Simulation summary

adlayer of cod on Al/Cu-terminated η2-CuAl(001) (axes b < c < a), 1.23 nm² cell, cod: 1,5-cyclooctadiene
functional: r2SCAN+rVV10//rev-vdW-DF2
remark: not checked against measurements
mean adsorption energy per adsorbate (negative if bound) (0.8 per nm²): -1.36 eV
mean adsorption energy per adsorbate (negative if bound) (1.6 per nm²): -1.35 eV
mean adsorption energy per adsorbate (negative if bound) (2.4 per nm²): -1.27 eV

H_int in a-InGaSnZnO, In:Ga:Sn:Zn = 2:1:1:2, charge: +1, species: hydroxyl, metal neighbors of O: Zn 2.00 Å, Sn 2.24 Å, In 2.44 Å, H to next O: 2.3 Å
functional: r²SCAN
remark: a learned potential made the glass; this method's wavenumbers just missed their lab check
harmonic O-H stretch wavenumber: 3597 cm-1
O-H bond length: 0.974 Å
Bader charge of H: 0.59 e